First-principles data

Formula  Space group  System  Method  Nearest-neighbor distance of Li in bulk, q = +1 [angstrom]  q_Löwdin(Li), bulk, defect charge +1 [e]
cubic SiC (carborundum)  F4̄3m  lithium interstitial at the C-core 90-degree Shockley partial, Burgers vector 1/6⟨112⟩, line along ⟨110⟩, glide plane (111), core structure: glide set, with the double-period reconstruction, one defect per 12.3 Å of line  DFT-r2SCAN  1.89  0.78